Simulation summary

Crystal	Symmetry	Method	Lowest optical phonon at the zone centre (negative if imaginary) [cm⁻¹]
InSbAl2N4	Pm	PET-MAD-S 1.6 (machine-learned potential)	99.34
Fe3PtNi	P4mm	PET-OMat-S (machine-learned potential)	46.91